Calculated properties

crystal & case & functional & remark & ω_harm of the guest (highest mode, fixed host) [cm-1] & 2nd highest harmonic frequency of the guest (host atoms fixed) [cm-1] & 3rd highest harmonic frequency from the guest-only partial Hessian [cm-1] & 4th highest harmonic frequency of the guest (host atoms fixed) [cm-1] & 5th highest harmonic frequency of the guest (host atoms fixed) [cm-1] & 6th highest harmonic frequency of the guest (host atoms fixed) [cm-1] \\
\hline
densified glassy SiO2 & one CO2 molecule, at one cell's lowest site, centred 2.48 Å from the nearest atom of the undisturbed glass, closest contact C to O 2.58 Å, at rest & r2SCAN+rVV10 & the glass is a bond-switching model & 2420 & 1360 & 630 & 620 & 220 & 180 \\
porous organosilicate glass (SiCOH) with two methyl groups to three Si (modelled as Si27C18O45H54) & one triplet O2 molecule, at one cell's lowest site, centred 3.1 Å from the nearest atom of the undisturbed glass, closest contact O to H 2.83 Å, at rest & r2SCAN+rVV10 & the glass is a bond-switching model; the search can miss sites where the gas takes an electron or reacts & 1640 & 80 & 60 & 50 & 40 & 40 \\
phosphosilicate glass with one P to eight Si (modelled as Si32P4O74) & one NO molecule, at one cell's lowest site, centred 2.73 Å from the nearest atom of the undisturbed glass, closest contact N to O 2.63 Å, at rest & r2SCAN+rVV10 & the glass is a bond-switching model; the search can miss sites where the gas takes an electron or reacts & 1980 & 190 & 130 & 120 & 90 & 60 \\
hydrogenated amorphous carbon (a-C:H) with 36% H (modelled as C96H54) & one CO2 molecule, at one cell's bottleneck, centred 1.74 Å from the nearest atom of the undisturbed glass, closest contact C to H 1.78 Å, at the transition state & r2SCAN+rVV10 & the glass is a bond-switching model; for the intact gas, which may also react with the glass & 2360 & 1310 & 590 & 490 & 350 & 300 \\